Calculations on Nb3 Ni4 Sb4 [Pmm2] (no spin) with DFT-r2SCAN yield a mass per unit volume of 8.00 g/cm3, a cohesive energy of the solid of 4.64 eV/atom and a density of states at the Fermi level of 0.78 per eV per atom.

With DFT-HSE06, we obtain for Bi1 F6 Rb1 [R3̄] a calculated band gap of 5.32 eV.

With DFT-r2SCAN, we obtain for Cd1 Pd2 Sr1 [R3̄m] a mass per unit volume of 8.12 g/cm3, a formation energy ΔEcp relative to the most competing phases of -15 meV atom⁻¹, a cohesive energy of the solid of 3.37 eV/atom and a density of states at the Fermi level of 0.34 per eV per atom.

With r2SCAN+rVV10, we obtain for Sn2Mo3O8 [P3m1] an atomic volume of 14.9 A^3/atom.

Calculations on Cs3 I3 O7 [P1] with r2SCAN+rVV10 yield a heat of formation of -1.07 eV/atom.

Calculations on Au1 Te3 Th1 Tl1 [Cmcm] with r2SCAN+rVV10 yield a mass per unit volume of 8.79 g/cm3, a formation energy ΔEcp relative to the most competing phases of -15 meV atom⁻¹ and a cohesive energy of the solid of 4.21 eV/atom.

Calculations on B1 RbCl with G0W0 from r2SCAN (with r2SCAN's spin-orbit coupling added) yield a calculated minimum direct band gap (G0W0+SOC) of 8.28 eV and a calculated G₀W₀+SOC gap difference Eg(direct) − Eg(fundamental) of 0.00 eV.

Calculations on BaPoF4 [I4/mcm] with DFT-r2SCAN yield a calculated band gap of 2.17 eV.

With DFT-HSE06, we obtain for Bi2 I3 Ir1 [C2/m] a calculated direct band gap of 0.47 eV.

With DFT-HSE06, we obtain for Cu2 O4 Sr1 Zn1 [P4/mmm] a net magnetization of 0.00 μ_B/atom.

Calculations on HSi2O3Cl [R3] with optB86b-vdW yield a heat of formation of -2.07 eV/atom.

With DFT-PBEsol, we obtain for Li2TiSiO5 [P4/nmm] a calculated band gap of 3.38 eV.

With r2SCAN+U, we obtain for Co2 F8 Na1 [P1̄] a heat of formation of -2.12 eV/atom.

Calculations on Ba3 Bi2 K3 Sb1 [P6̄2m] with DFT-HSE06 yield a calculated direct band gap of 0.91 eV.

With DFT-r2SCAN, we obtain for Cs2 F6 Na1 Ti1 [Fm3̄m] a heat of formation of -3.35 eV/atom.

Calculations on Cs2ZrO3 [Cmcm] with r2SCAN0 yield a heat of formation of -2.67 eV/atom.